Simulation summary

Compound & Functional & Remark & Result & experiment \\
\hline
Al₀.₃₁₂₅Ga₀.₆₈₇₅As₀.₆₈₇₅P₀.₃₁₂₅/AlAs heterojunction, strained to GaAs (001) & HSE06 + spin-orbit coupling & - & conduction-band offset (AlAs minus Al₀.₃₁₂₅Ga₀.₆₈₇₅As₀.₆₈₇₅P₀.₃₁₂₅) -0.207 eV; valence-band offset (Al₀.₃₁₂₅Ga₀.₆₈₇₅As₀.₆₈₇₅P₀.₃₁₂₅ minus AlAs) 0.308 eV; calculated band gap of Al₀.₃₁₂₅Ga₀.₆₈₇₅As₀.₆₈₇₅P₀.₃₁₂₅ 1.87 eV; calculated band gap of AlAs 1.97 eV & - \\
InₓGa₁₋ₓAs (x = 0.875)/GaSb heterojunction, strained to GaSb (001) & HSE06 + spin-orbit coupling & - & conduction-band offset (GaSb minus In₀.₈₇₅Ga₀.₁₂₅As) 0.879 eV; valence-band offset (In₀.₈₇₅Ga₀.₁₂₅As minus GaSb) -0.508 eV; calculated band gap of In₀.₈₇₅Ga₀.₁₂₅As 0.218 eV; calculated band gap of GaSb 0.589 eV & - \\
Si/Si₁₋ₓGeₓ (x = 0.5) heterojunction, strained to Si₀.₂₅Ge₀.₇₅ (001) & HSE06 + spin-orbit coupling & - & conduction-band offset (Si₀.₅Ge₀.₅ minus Si) 0.438 eV; valence-band offset (Si minus Si₀.₅Ge₀.₅) -0.240 eV; calculated band gap of Si 0.627 eV; calculated band gap of Si₀.₅Ge₀.₅ 0.826 eV & the interface of Si with Si0.5Ge0.5: conduction band offset = 165 meV (Si0.5Ge0.5's edge is the higher, film, strained superlattice, on Si0.75Ge0.25 buffer, thermally activated vertical transport), valence band offset = 240 meV (Si0.5Ge0.5's edge is the higher, film, strained, on Si0.75Ge0.25 buffer, error 60 meV, in situ x-ray photoemission) \\
InₓGa₁₋ₓP (x = 0.875)/InP heterojunction, strained to In₀.₈₇₅Ga₀.₁₂₅P (110) & HSE06 + spin-orbit coupling & - & conduction-band offset (InP minus In₀.₈₇₅Ga₀.₁₂₅P) 0.0209 eV; valence-band offset (In₀.₈₇₅Ga₀.₁₂₅P minus InP) -0.0466 eV; calculated band gap of In₀.₈₇₅Ga₀.₁₂₅P 1.44 eV; calculated band gap of InP 1.42 eV & - \\
In0.8125Al0.1875As0.1875P0.8125/InP on InP(001) & HSE06 + spin-orbit coupling & - & conduction-band offset (InP minus In₀.₈₁₂₅Al₀.₁₈₇₅As₀.₁₈₇₅P₀.₈₁₂₅) -0.164 eV; valence-band offset (In₀.₈₁₂₅Al₀.₁₈₇₅As₀.₁₈₇₅P₀.₈₁₂₅ minus InP) 0.0292 eV; calculated band gap of In₀.₈₁₂₅Al₀.₁₈₇₅As₀.₁₈₇₅P₀.₈₁₂₅ 1.52 eV; calculated band gap of InP 1.38 eV & - \\
Al₀.₃₁₂₅Ga₀.₆₈₇₅As₀.₉₃₇₅Sb₀.₀₆₂₅/AlAs₁₋ₓSbₓ (x = 0.5625) heterojunction, strained to InP (001) & HSE06 + spin-orbit coupling & - & conduction-band offset (AlAs₀.₄₃₇₅Sb₀.₅₆₂₅ minus Al₀.₃₁₂₅Ga₀.₆₈₇₅As₀.₉₃₇₅Sb₀.₀₆₂₅) 0.414 eV; valence-band offset (Al₀.₃₁₂₅Ga₀.₆₈₇₅As₀.₉₃₇₅Sb₀.₀₆₂₅ minus AlAs₀.₄₃₇₅Sb₀.₅₆₂₅) 0.0226 eV; calculated band gap of Al₀.₃₁₂₅Ga₀.₆₈₇₅As₀.₉₃₇₅Sb₀.₀₆₂₅ 1.04 eV; calculated band gap of AlAs₀.₄₃₇₅Sb₀.₅₆₂₅ 1.48 eV & - \\
In0.125Ga0.875Sb/GaSb on InAs(001) & HSE06 + spin-orbit coupling & - & conduction-band offset (GaSb minus In₀.₁₂₅Ga₀.₈₇₅Sb) 0.0865 eV; valence-band offset (In₀.₁₂₅Ga₀.₈₇₅Sb minus GaSb) 0.0560 eV; calculated band gap of In₀.₁₂₅Ga₀.₈₇₅Sb 0.468 eV; calculated band gap of GaSb 0.610 eV & - \\
GaAs₀.₁₂₅P₀.₆₂₅Sb₀.₂₅/GaAs heterojunction, strained to GaAs (001) & HSE06 + spin-orbit coupling & - & conduction-band offset (GaAs minus GaAs₀.₁₂₅P₀.₆₂₅Sb₀.₂₅) -0.303 eV; valence-band offset (GaAs₀.₁₂₅P₀.₆₂₅Sb₀.₂₅ minus GaAs) 0.101 eV; calculated band gap of GaAs₀.₁₂₅P₀.₆₂₅Sb₀.₂₅ 1.51 eV; calculated band gap of GaAs 1.30 eV & - \\
InₓGa₁₋ₓP (x = 0.5)/In₀.₅Al₀.₃₇₅Ga₀.₁₂₅P heterojunction, strained to GaAs₀.₇₅P₀.₂₅ (001) & HSE06 + spin-orbit coupling & - & conduction-band offset (In₀.₅Al₀.₃₇₅Ga₀.₁₂₅P minus In₀.₅Ga₀.₅P) 0.0261 eV; valence-band offset (In₀.₅Ga₀.₅P minus In₀.₅Al₀.₃₇₅Ga₀.₁₂₅P) 0.199 eV; calculated band gap of In₀.₅Ga₀.₅P 1.97 eV; calculated band gap of In₀.₅Al₀.₃₇₅Ga₀.₁₂₅P 2.20 eV & - \\
Ge₁₋ₓSnₓ (x = 0.125)/Si₀.₀₆₂₅Ge₀.₈₄₃₇₅Sn₀.₀₉₃₇₅ heterojunction, strained to Si₀.₂₅Ge₀.₇₅ (001) & HSE06 + spin-orbit coupling & - & conduction-band offset (Si₀.₀₆₂₅Ge₀.₈₄₃₇₅Sn₀.₀₉₃₇₅ minus Ge₀.₈₇₅Sn₀.₁₂₅) 0.0532 eV; valence-band offset (Ge₀.₈₇₅Sn₀.₁₂₅ minus Si₀.₀₆₂₅Ge₀.₈₄₃₇₅Sn₀.₀₉₃₇₅) 0.0883 eV; calculated band gap of Si₀.₀₆₂₅Ge₀.₈₄₃₇₅Sn₀.₀₉₃₇₅ 0.481 eV & - \\
LaScₓY₁₋ₓO₃ (x = 0.5)/Ba₀.₅Sr₀.₅Hf₀.₂₅Ti₀.₇₅O₃ heterojunction, strained to YLuO₃ (001) & a dielectric-dependent hybrid + spin-orbit coupling & this method failed a lab check: barrier for electrons & conduction-band offset (Ba₀.₅Sr₀.₅Hf₀.₂₅Ti₀.₇₅O₃ minus LaSc₀.₅Y₀.₅O₃) -2.97 eV & - \\
Si₁₋ₓGeₓ (x = 0.53125)/Si₁₋ₓGeₓ (x = 0.71875) heterojunction, strained to Ge (001) & HSE06 + spin-orbit coupling & - & conduction-band offset (Si₀.₂₈₁₂₅Ge₀.₇₁₈₇₅ minus Si₀.₄₆₈₇₅Ge₀.₅₃₁₂₅) 0.194 eV; valence-band offset (Si₀.₄₆₈₇₅Ge₀.₅₃₁₂₅ minus Si₀.₂₈₁₂₅Ge₀.₇₁₈₇₅) -0.101 eV; calculated band gap of Si₀.₄₆₈₇₅Ge₀.₅₃₁₂₅ 0.681 eV; calculated band gap of Si₀.₂₈₁₂₅Ge₀.₇₁₈₇₅ 0.774 eV & - \\
NaTaO₃/Sr₀.₅Ca₀.₅Sn₀.₂₅Ti₀.₇₅O₃ heterojunction, strained to K₀.₅Ag₀.₅TaO₃ (001) & a dielectric-dependent hybrid + spin-orbit coupling & this method failed a lab check: barrier for electrons & conduction-band offset (Sr₀.₅Ca₀.₅Sn₀.₂₅Ti₀.₇₅O₃ minus NaTaO₃) -0.146 eV & - \\
InAs₁₋ₓPₓ (x = 0.5625)/InP heterojunction, strained to GaP₀.₂₅Sb₀.₇₅ (110) & HSE06 + spin-orbit coupling & - & conduction-band offset (InP minus InAs₀.₄₃₇₅P₀.₅₆₂₅) 0.134 eV; valence-band offset (InAs₀.₄₃₇₅P₀.₅₆₂₅ minus InP) 0.221 eV; calculated band gap of InAs₀.₄₃₇₅P₀.₅₆₂₅ 0.898 eV; calculated band gap of InP 1.25 eV & - \\
GaSb/InAs₁₋ₓSbₓ (x = 0.375) heterojunction, strained to GaSb (001) & HSE06 + spin-orbit coupling & a layer has next to no gap & conduction-band offset (InAs₀.₆₂₅Sb₀.₃₇₅ minus GaSb) -0.734 eV; valence-band offset (GaSb minus InAs₀.₆₂₅Sb₀.₃₇₅) 0.167 eV; calculated band gap of GaSb 0.589 eV; calculated band gap of InAs₀.₆₂₅Sb₀.₃₇₅ 0.0221 eV & - \\
InAs₁₋ₓSbₓ (x = 0.0625)/InₓAl₁₋ₓSb (x = 0.125) heterojunction, strained to In₀.₁₂₅Al₀.₈₇₅Sb (110) & HSE06 + spin-orbit coupling & a layer has next to no gap & conduction-band offset (In₀.₁₂₅Al₀.₈₇₅Sb minus InAs₀.₉₃₇₅Sb₀.₀₆₂₅) 1.60 eV; valence-band offset (InAs₀.₉₃₇₅Sb₀.₀₆₂₅ minus In₀.₁₂₅Al₀.₈₇₅Sb) -0.123 eV; calculated band gap of InAs₀.₉₃₇₅Sb₀.₀₆₂₅ 0.0137 eV; calculated band gap of In₀.₁₂₅Al₀.₈₇₅Sb 1.49 eV & - \\
ZnSe/ZnₓMg₁₋ₓSe (x = 0.1875) heterojunction, strained to Zn₀.₆₂₅Mg₀.₃₇₅Se (001) & HSE06 + spin-orbit coupling & - & conduction-band offset (Zn₀.₁₈₇₅Mg₀.₈₁₂₅Se minus ZnSe) 0.308 eV; valence-band offset (ZnSe minus Zn₀.₁₈₇₅Mg₀.₈₁₂₅Se) 0.726 eV; calculated band gap of ZnSe 2.19 eV; calculated band gap of Zn₀.₁₈₇₅Mg₀.₈₁₂₅Se 3.23 eV & - \\
PbTiO₃/KₓNa₁₋ₓNbO₃ (x = 0.5) heterojunction, strained to KSbO₃ (001) & a dielectric-dependent hybrid + spin-orbit coupling & this method failed a lab check: barrier for electrons & conduction-band offset (K₀.₅Na₀.₅NbO₃ minus PbTiO₃) -0.419 eV & - \\
In0.3125Al0.375Ga0.3125As/InP on InP(001) & HSE06 + spin-orbit coupling & - & conduction-band offset (InP minus In₀.₃₁₂₅Al₀.₃₇₅Ga₀.₃₁₂₅As) -0.103 eV; valence-band offset (In₀.₃₁₂₅Al₀.₃₇₅Ga₀.₃₁₂₅As minus InP) 0.303 eV; calculated band gap of In₀.₃₁₂₅Al₀.₃₇₅Ga₀.₃₁₂₅As 1.18 eV; calculated band gap of InP 1.38 eV & - \\
ZnₓCd₁₋ₓSe (x = 0.4375)/Hg₀.₁₈₇₅Cd₀.₆₈₇₅Mg₀.₁₂₅S₀.₈₇₅Se₀.₁₂₅ heterojunction, strained to Zn₀.₅Cd₀.₅Se (001) & HSE06 + spin-orbit coupling & - & conduction-band offset (Hg₀.₁₈₇₅Cd₀.₆₈₇₅Mg₀.₁₂₅S₀.₈₇₅Se₀.₁₂₅ minus Zn₀.₄₃₇₅Cd₀.₅₆₂₅Se) -0.269 eV; valence-band offset (Zn₀.₄₃₇₅Cd₀.₅₆₂₅Se minus Hg₀.₁₈₇₅Cd₀.₆₈₇₅Mg₀.₁₂₅S₀.₈₇₅Se₀.₁₂₅) 0.412 eV; calculated band gap of Zn₀.₄₃₇₅Cd₀.₅₆₂₅Se 1.68 eV; calculated band gap of Hg₀.₁₈₇₅Cd₀.₆₈₇₅Mg₀.₁₂₅S₀.₈₇₅Se₀.₁₂₅ 1.83 eV & - \\
In₀.₆₂₅Ga₀.₃₇₅As₀.₅₆₂₅Sb₀.₄₃₇₅/AlₓGa₁₋ₓSb (x = 0.6875) heterojunction, strained to InAs (110) & HSE06 + spin-orbit coupling & - & conduction-band offset (Al₀.₆₈₇₅Ga₀.₃₁₂₅Sb minus In₀.₆₂₅Ga₀.₃₇₅As₀.₅₆₂₅Sb₀.₄₃₇₅) 1.02 eV; valence-band offset (In₀.₆₂₅Ga₀.₃₇₅As₀.₅₆₂₅Sb₀.₄₃₇₅ minus Al₀.₆₈₇₅Ga₀.₃₁₂₅Sb) 0.0205 eV; calculated band gap of In₀.₆₂₅Ga₀.₃₇₅As₀.₅₆₂₅Sb₀.₄₃₇₅ 0.232 eV; calculated band gap of Al₀.₆₈₇₅Ga₀.₃₁₂₅Sb 1.27 eV & - \\
InₓGa₁₋ₓSb (x = 0.75)/In₀.₁₈₇₅Al₀.₃₁₂₅Ga₀.₅Sb heterojunction, strained to In₀.₃₁₂₅Ga₀.₆₈₇₅Sb (001) & HSE06 + spin-orbit coupling & - & conduction-band offset (In₀.₁₈₇₅Al₀.₃₁₂₅Ga₀.₅Sb minus In₀.₇₅Ga₀.₂₅Sb) 0.392 eV; valence-band offset (In₀.₇₅Ga₀.₂₅Sb minus In₀.₁₈₇₅Al₀.₃₁₂₅Ga₀.₅Sb) 0.249 eV; calculated band gap of In₀.₇₅Ga₀.₂₅Sb 0.141 eV; calculated band gap of In₀.₁₈₇₅Al₀.₃₁₂₅Ga₀.₅Sb 0.782 eV & - \\
AlₓGa₁₋ₓAs (x = 0.3125)/AlₓGa₁₋ₓAs (x = 0.125) heterojunction, strained to AlAs₀.₇₅P₀.₂₅ (001) & HSE06 + spin-orbit coupling & - & conduction-band offset (Al₀.₁₂₅Ga₀.₈₇₅As minus Al₀.₃₁₂₅Ga₀.₆₈₇₅As) -0.171 eV; valence-band offset (Al₀.₃₁₂₅Ga₀.₆₈₇₅As minus Al₀.₁₂₅Ga₀.₈₇₅As) -0.108 eV; calculated band gap of Al₀.₃₁₂₅Ga₀.₆₈₇₅As 1.75 eV; calculated band gap of Al₀.₁₂₅Ga₀.₈₇₅As 1.47 eV & - \\
β-(InₓGa₁₋ₓ)₂O₃ (x = 0.125)/β-(AlₓGa₁₋ₓ)₂O₃ (x = 0.375) heterojunction, strained to β-Ga₂O₃ (010) & a dielectric-dependent hybrid + spin-orbit coupling & - & conduction-band offset (β-Al₀.₇₅Ga₁.₂₅O₃ minus β-In₀.₂₅Ga₁.₇₅O₃) 1.01 eV; calculated band gap of β-In₀.₂₅Ga₁.₇₅O₃ 4.85 eV; calculated band gap of β-Al₀.₇₅Ga₁.₂₅O₃ 5.78 eV & - \\